Calculated properties

crystal & space group & system & theory & result \\
\hline
MgAu2Ga & P63/mmc, no. 194 & (11-22)-oriented surface & r2SCAN meta-GGA & WF 4.24 eV \\
Bi2S3 & Pnma, no. 62 & interstitial nitrogen & r²SCAN+rVV10, against HSE06's band edges & donor energy level below the bottom of the conduction band 1.04 eV; acceptor level above the VBM 1.21 eV; depth of the defect's deepest level from the nearer band edge 0.94 eV \\
Th5Os2 & C2/c & - & r²SCAN+rVV10 & net magnetic moment μ 0.00 μ_B/atom \\
ZrBe2 & P6/mmm, no. 191 & - & r2SCAN meta-GGA & formation energy from the elements -0.19 eV/atom \\